Computed values

[DFT (PBEsol)] rhombohedral Mg3BeSTe3 (R3m): elastic tensor component C13 = 28.70 GPa, elastic tensor component C33 = 75.33 GPa, elastic tensor component C44 = 15.34 GPa, ν (Hill average) = 0.335, polycrystalline longitudinal elastic wave velocity v_l = 4.261 km/s, aggregate shear-wave velocity V_S = 2.124 km/s
[DFT (PBEsol)] tetragonal YMn2Ga2 (I4/mmm) (remark: not the ground state): elastic tensor component C13 = 79.41 GPa, elastic tensor component C33 = 162.9 GPa, elastic tensor component C44 = 68.03 GPa, largest on-site spin moment = 2.469 μB, ν (Hill average) = 0.317
[DFT (PBEsol)] rhombohedral PdAgC2 (R-3m): elastic tensor component C13 = 133.2 GPa, elastic tensor component C33 = 445.0 GPa, elastic tensor component C44 = 29.30 GPa, Drude plasma energy ħω_p averaged over directions = 4.340 eV, Drude ħω_p (ab-plane component) = 4.707 eV, intraband plasma frequency ω_p (E ∥ c) = 3.490 eV
[BEEF-vdW] RbY2CsS4 (P-6m2): elastic tensor component C13 = 20.52 GPa, elastic tensor component C33 = 78.07 GPa, elastic tensor component C44 = 21.89 GPa, ν (Hill average) = 0.244, polycrystalline longitudinal elastic wave velocity v_l = 4.436 km/s, aggregate shear-wave velocity V_S = 2.580 km/s
[HSE12] tetragonal AuAlSiSe4 (I-4): elastic tensor component C13 = 32.83 GPa, elastic tensor component C33 = 65.13 GPa, elastic tensor component C44 = 30.39 GPa, ν (Hill average) = 0.256, polycrystalline longitudinal elastic wave velocity v_l = 3.621 km/s, aggregate shear-wave velocity V_S = 2.073 km/s
[DFT (PBEsol)] tetragonal AgCu2Al (I4/mmm): elastic tensor component C13 = 127.5 GPa, elastic tensor component C33 = 170.1 GPa, elastic tensor component C44 = 71.57 GPa, Drude plasma energy ħω_p averaged over directions = 8.440 eV, Drude ħω_p (ab-plane component) = 8.715 eV, intraband plasma frequency ω_p (E ∥ c) = 7.863 eV
[GFN1-xTB (tight binding)] tetragonal LiAg3I4 (I-42m): elastic tensor component C13 = 33.99 GPa, elastic tensor component C33 = 45.14 GPa, elastic tensor component C44 = 13.18 GPa, ν (Hill average) = 0.386, polycrystalline longitudinal elastic wave velocity v_l = 3.162 km/s, aggregate shear-wave velocity V_S = 1.364 km/s
[DFT (PBEsol)] tetragonal GdAgO (P4/nmm): elastic tensor component C13 = 46.28 GPa, elastic tensor component C33 = 107.2 GPa, elastic tensor component C44 = 16.17 GPa, largest on-site spin moment = 6.742 μB, ν (Hill average) = 0.322, polycrystalline longitudinal elastic wave velocity v_l = 3.671 km/s
[HSE06 hybrid DFT] BaPdInGa (R3m): elastic tensor component C13 = 29.55 GPa, elastic tensor component C33 = 62.36 GPa, elastic tensor component C44 = 17.82 GPa, ν (Hill average) = 0.312, polycrystalline longitudinal elastic wave velocity v_l = 3.407 km/s, aggregate shear-wave velocity V_S = 1.781 km/s
[DFT (PBEsol)] rhombohedral Mg3GeN3 (R-3): elastic tensor component C13 = 20.18 GPa, elastic tensor component C33 = 115.4 GPa, elastic tensor component C44 = 50.08 GPa, ν (Hill average) = 0.169, polycrystalline longitudinal elastic wave velocity v_l = 6.573 km/s, aggregate shear-wave velocity V_S = 4.150 km/s
[DFT (PBEsol)] trigonal NaLi2LaP2 (P-3m1): elastic tensor component C13 = 26.11 GPa, elastic tensor component C33 = 83.21 GPa, elastic tensor component C44 = 49.06 GPa, ν (Hill average) = 0.173, polycrystalline longitudinal elastic wave velocity v_l = 5.657 km/s, aggregate shear-wave velocity V_S = 3.558 km/s
[HSE06 hybrid DFT] tetragonal HfTiNbIn (P4mm): elastic tensor component C13 = 89.80 GPa, elastic tensor component C33 = 157.9 GPa, elastic tensor component C44 = 80.50 GPa, ν (Hill average) = 0.297, polycrystalline longitudinal elastic wave velocity v_l = 4.569 km/s, aggregate shear-wave velocity V_S = 2.456 km/s
[DFT (PBEsol)] Rb2HgGeSe4 (I-42m): elastic tensor component C13 = 8.74 GPa, elastic tensor component C33 = 67.19 GPa, elastic tensor component C44 = 6.24 GPa, ν (Hill average) = 0.301, polycrystalline longitudinal elastic wave velocity v_l = 2.531 km/s, aggregate shear-wave velocity V_S = 1.349 km/s
[DFT (PBEsol)] tetragonal Pt2CuZn (I4/mmm): elastic tensor component C13 = 193.2 GPa, elastic tensor component C33 = 228.6 GPa, elastic tensor component C44 = 101.1 GPa, Drude plasma energy ħω_p averaged over directions = 6.982 eV, Drude ħω_p (ab-plane component) = 6.770 eV, intraband plasma frequency ω_p (E ∥ c) = 7.389 eV
[DFT (PBEsol)] trigonal LiZnSBr (P3m1): elastic tensor component C13 = 25.20 GPa, elastic tensor component C33 = 65.62 GPa, elastic tensor component C44 = 10.17 GPa, ν (Hill average) = 0.335, polycrystalline longitudinal elastic wave velocity v_l = 4.312 km/s, aggregate shear-wave velocity V_S = 2.148 km/s
[DFT (PBEsol)] tetragonal MgIrZn2 (I4/mmm): elastic tensor component C13 = 119.2 GPa, elastic tensor component C33 = 188.7 GPa, elastic tensor component C44 = 88.97 GPa, Drude plasma energy ħω_p averaged over directions = 5.909 eV, Drude ħω_p (ab-plane component) = 5.953 eV, intraband plasma frequency ω_p (E ∥ c) = 5.819 eV